Calculated properties

We ran EAM (force field) on Ta4NiAl in I422, #97 and found that its single-crystal elastic constant C44 is 47.35 GPa, its isotropic Poisson ratio (VRH) is 0.356, its longitudinal sound speed in the polycrystalline material is 4.005 km s⁻¹, its polycrystalline shear wave velocity is 1.895 km s⁻¹ and its Debye temperature derived from elastic moduli is 248.3 K.

When CaRhO6I in P312, #149 is calculated with r2SCAN, the effective mass of electrons is 0.94 m₀.

We ran r2SCAN on cubic BaOsO3 (under 12 GPa) and found that its density of states N(E) averaged over approximately EF ± 0.2 eV is 0.760 states/eV per atom.

When BiSb3P4S4 in P1, #1 is calculated with r²SCAN+D3(BJ), the density is 4.315 g/cc, the average nearest-neighbor distance is 2.263 Å, the a is 6.003 Å, the unit cell dimension b is 7.487 Å, the cell length c is 8.056 Å and the mean separation ⟨d⟩ between antimony and its 2 closest neighbors is 2.528 Å.

When Ag2SiS3 in Cc, #9 (under 2 GPa) is calculated with PBEsol (remark: without LO-TO splitting), the ω_max(Γ) is 576 cm⁻¹.

We ran r2SCAN on Sn3Pb2Si3 in P3m1, #156 (in the Sn3Ge2Si3 lattice) and found that its density of states N(E) averaged over approximately EF ± 0.2 eV is 0.113 states/eV per atom.

When Cs2Au6Se3S in Cm, #8 is calculated with r2SCAN, the polycrystalline shear wave velocity is 0.814 km s⁻¹ and the Debye temperature derived from elastic moduli is 86.24 K.

When BaHgZn2Ga in Imm2, #44 (under 2 GPa) is calculated with HSE06, the theoretical VBM–CBM gap is 0.00 eV.

When Fe2Zn3 in P-3m1, #164 is calculated with WC, the density of states N(E) averaged over approximately EF ± 0.2 eV is 0.741 states/eV per atom, the degree of spin polarisation around EF is -41.60 % and the maximum spin magnetic moment on a single atom is 2.085 Bohr magnetons.

When RbSrBiBr6 in P312 is calculated with r2SCAN, the theoretical VBM–CBM gap is 4.02 eV.

We ran r2SCAN on Sn2Ge3S2Se3 in R3m, #160 (-1.5% axial strain in the [0001] direction) and found that its a is 3.964 Å, its cell length c is 53.68 Å, its density is 5.158 g/cc, its average nearest-neighbor distance is 2.666 Å, its shortest center-to-vertex distance in the Sn coordination polyhedron is 2.688 Å and its longest Sn bond length in the first coordination shell is 3.344 Å.

We ran N12 on LiNbOsGe in F-43m, #216 and found that its hole effective mass (harmonic mean over directions) is 0.475 m₀, its Voigt–Reuss–Hill shear modulus is 97.04 GPa, its VRH-averaged elastic modulus E is 251.0 GPa, its single-crystal elastic constant C11 is 281.9 GPa and its single-crystal elastic constant C12 is 162.4 GPa.

We ran MACE-MPA-0 (machine-learned potential) on V3Nb3Pt2 in Pmm2, #25 and found that its heat of formation is -0.37 eV per atom.

When PtZnSi4N4 in P4_2/mcm, #132 is calculated with PBEsol, the volume is 29.1 Å^3/atom.

We ran r2SCAN on LuSeCl in F-43m and found that its heat of formation is -2.08 eV per atom.

We ran PBEsol on Mg3ZnO4 in P-6m2 (+1% uniaxial strain along [11-20]) (remark: without LO-TO splitting) and found that its ω_max(Γ) is 574 cm⁻¹.

We ran HSE06 on MoPAs in Cmc2_1, #36 (-2.25% (001) biaxial strain) and found that its density of states N(E) averaged over approximately EF ± 0.2 eV is 0.098 states/eV per atom, its energy relative to the unstrained structure is 18.91 meV/atom and its average of the two in-plane principal stresses (tension taken as positive) is -8.960 GPa.

When MoTi3C2Si2 in Pmm2, #25 is calculated with SOGGA, the volume is 13.1 Å^3/atom.

We ran HSE06 on GaZn5 in P-3m1 (remark: doubtful: it includes the strain energy of another functional's geometry) and found that its heat of formation is 0.05 eV per atom.

We ran AM05 on CdSiTeO6 in P312, #149 (remark: doubtful: it includes the strain energy of another functional's geometry) and found that its heat of formation is -1.55 eV per atom.

When PN2F5 in Immm, #71 is calculated with rVV10, the heat of formation is -1.84 eV per atom.

We ran PET-OMat-S (machine-learned potential) on Al4C2SSe in I-4 and found that its softest optical mode frequency at q = 0 (negative if unstable) is 161.8 cm⁻¹.

When Hg2SeTe in P3m1, #156 (in the Cd2SeTe lattice) is calculated with TPSSh, the theoretical VBM–CBM gap is 0.00 eV.

When TaMoW6 in P4/mmm, #123 is calculated with r2SCAN, the ρab (phonon-limited, 300 K) is 5.596 μΩ-cm, the 300 K lattice-scattering resistivity along c is 5.772 μΩ-cm, the λep is 0.190 and the mean free path of electrons at 300 K is 22.96 nm.